1. LaAuO2 (space group R-3m): r²SCAN shifted to the HSE06 gap + SOC refractive index extrapolated to infinite wavelength 2.16, high-frequency dielectric constant 4.68, n(589 nm) 2.25, Δn (long-wavelength limit) 0.066, optical anisotropy Δn (589 nm) 0.102, V_d 16
2. tetragonal MgZnO2 (space group I-42d, tetragonal): r²SCAN principal component of the electric field gradient at the magnesium site -0.087 ×10²¹ V/m², EFG asymmetry (Mg) 0.00, Mg NQCC (absolute value) 0.420 MHz, highest nuclear quadrupole resonance frequency of magnesium 0.126 MHz, principal component of the electric field gradient at the zinc site -0.09 ×10²¹ V/m², EFG asymmetry (Zn) 0.00